When the (11-20) facet of HgCd3S2Se2 (#160) (6.3 Å film) is calculated with LDA (remark: doubtful: it includes the strain energy of another functional's geometry), the surface energy is 0.45 J/m².